DFT results

hydrogen-covered silicon (001)-2×1 surface with its in-plane lattice parameter changed by −1.5%, reaction Si3H8(g) + H* → SiH3* + Si2H6(g) (exchange with a surface group; the molecule's Si atom gives one of its own H atoms to the leaving group, and takes the surface's) at a surface Si atom, 2.29 nm² slab cell by r2SCAN+rVV10 (remark: not checked against measurements) => binding energy before reaction (negative if bound) -0.41 eV, overall reaction energy, from separated reactants to separated products -0.23 eV, energy of the adsorbed products relative to the separated reactants, before desorption -0.51 eV, product desorption energy 0.29 eV
amorphous SiO2 with 4.1 OH per nm², reaction O-H* + SiH3(NSi2H6) → O-SiH3* + disilazane (first ligand exchange), 1.45 nm² cell by ωB97M-V//r2SCAN+rVV10 with a CCSD(T) cluster correction (remark: not checked against measurements; one patch of a glass that a learned potential made) => binding energy before reaction (negative if bound) -0.71 eV, overall reaction energy, from separated reactants to separated products -0.50 eV, energy of the adsorbed products relative to the separated reactants, before desorption -1.08 eV, product desorption energy 0.57 eV